Formula & Symmetry & Case & Functional & Volume [Å³ per atom] \\
\hline
Au1 Li1 Pd1 & P-4m2, #115 & superlattice, 2/2 stacking & r2SCAN & 18.0 \\